an optimally tuned hybrid (PBE-based) gives Ag2MgSiSe4 [I-42m, #121] a tuned short-range exact-exchange mixing parameter of 34.7 % and a position variance ⟨r²⟩ − ⟨r⟩² of the tuning Wannier function of 2.35 Å².
an optimally tuned hybrid (PBE-based) gives Al2SiTe [I-42d, #122] a tuned short-range exact-exchange mixing parameter of 23.6 % and a position variance ⟨r²⟩ − ⟨r⟩² of the tuning Wannier function of 3.99 Å².
an optimally tuned hybrid (PBE-based) gives CdAsP [I212121] a tuned short-range exact-exchange mixing parameter of 23.3 % and a position variance ⟨r²⟩ − ⟨r⟩² of the tuning Wannier function of 4.31 Å².
an optimally tuned hybrid (PBE-based) predicts that Mg3WN4 [Pmn2_1, #31] has a tuned short-range exact-exchange mixing parameter of 20.5 % and a position variance ⟨r²⟩ − ⟨r⟩² of the tuning Wannier function of 1.62 Å².
an optimally tuned hybrid (PBE-based) gives Bi2(SeO4)(TeO3)2 [C2/c, #15] a tuned short-range exact-exchange mixing parameter of 22.2 % and a position variance ⟨r²⟩ − ⟨r⟩² of the tuning Wannier function of 1.01 Å².